Simulation summary

* Cu2AgAl3O6 (space group C2/m, monoclinic): r²SCAN0 (remark: doubtful: it includes the strain energy of another functional's geometry) energy of mixing from CuAlO2 and AgAlO2 in the R-3m structure 14.22 meV/atom